First-principles data

When Sm4GaSbS9 (Aea2) is calculated with vdW-DF2, the ΔHf is -1.69 eV/atom.